DFT results

Compound, Space group, Method, Remark, Result
Be2InSi2N5, Pc, DFT-r2SCAN, -, net magnetization 0.00 μ_B/atom
PaNiAg4, Cmcm, DFT-r2SCAN, the magnetic order is undecided, largest local moment 0.37 μB; J_s 0.06 T; modulus of the electron spin polarization P(E_F) 12 %; min(E_non-FM) − E_FM -1 meV per magnetic atom
tetragonal SrTiCu intermetallic, I4/mmm, DFT-r2SCAN, -, calculated band gap 0.00 eV
tetragonal FeAl intermetallic, P4/mmm, DFT-r2SCAN, -, J_s 0.00 T; modulus of the electron spin polarization P(E_F) 0.00 %; min(E_non-FM) − E_FM -180 meV per magnetic atom